DFT results

| Formula | Symmetry | Functional | Result |
|---|---|---|---|
| Rh2SiAs | Pmc21 | r2SCAN | closest Rh–Si contact distance 2.38 Å; closest Rh–As contact distance 2.44 Å |
| Pb2VO2(SeO3)2Cl | P21 | r2SCAN | closest V–O contact distance 1.62 Å; closest Se–O contact distance 1.68 Å; closest Pb–O contact distance 2.51 Å; closest Pb–Cl contact distance 2.90 Å |
| Sr2Zn5Ga | Cmcm | r2SCAN | nearest-neighbour Zn–Zn distance 2.56 Å; closest Zn–Ga contact distance 2.60 Å; closest Sr–Zn contact distance 3.19 Å |
| NiGeF6 | P-31c | r2SCAN+U | closest Ge–F contact distance 1.80 Å; closest Ni–F contact distance 2.01 Å |
| Ba3CdSb2O9 | P-3m1 | r2SCAN | closest Sb–O contact distance 1.94 Å; closest Cd–O contact distance 2.24 Å; closest Ba–O contact distance 2.89 Å |
| VNi14Cu | P4/mmm | r2SCAN | nearest-neighbour Ni–Ni distance 2.46 Å; closest Ni–Cu contact distance 2.47 Å; closest V–Ni contact distance 2.47 Å |
| Ca2PdH6 | I4/mmm | r2SCAN | closest Pd–H contact distance 1.67 Å; closest Ca–H contact distance 2.25 Å |
| elpasolite Cs2LiGdBr6 | - | r2SCAN+rVV10 | closest Li–Br contact distance 2.70 Å; closest Gd–Br contact distance 2.80 Å; closest Cs–Br contact distance 3.89 Å |
| La4P2Te | R-3m | r2SCAN+rVV10 | closest La–P contact distance 2.96 Å; closest La–Te contact distance 3.27 Å |
| La3PO3 | C2/m | r2SCAN | closest La–O contact distance 2.31 Å; closest La–P contact distance 3.11 Å |
| V2PdPt | P4/mmm | r2SCAN | closest Pd–Pt contact distance 2.71 Å; nearest-neighbour V–V distance 2.71 Å |
| MgZr2Zn2 | P4/mbm | r2SCAN | nearest-neighbour Zn–Zn distance 2.60 Å; closest Zr–Zn contact distance 2.75 Å; closest Mg–Zn contact distance 2.93 Å |